[r2SCAN+rVV10] HCl adsorbed on α-quartz SiO2(0001) with 9.7 F per nm², coverage 0.70 per nm², intact: deformation energy of the surface = 0.02 eV, molecular deformation energy on adsorption = 0.00 eV, interaction energy of the strained adsorbate and surface in the distortion/interaction analysis = -0.24 eV, non-local van der Waals contribution to the adsorption energy = -0.10 eV, ZPE change on adsorption = 0.03 eV, top harmonic vibrational wavenumber of the adsorbate = 2937 1/cm
[r2SCAN+rVV10] HNMe2 adsorbed on Si(110), with one H on each top Si atom, molecularly adsorbed at 0.80 per nm²: deformation energy of the surface = 0.03 eV, molecular deformation energy on adsorption = 0.00 eV, interaction energy of the strained adsorbate and surface in the distortion/interaction analysis = -0.36 eV, non-local van der Waals contribution to the adsorption energy = -0.18 eV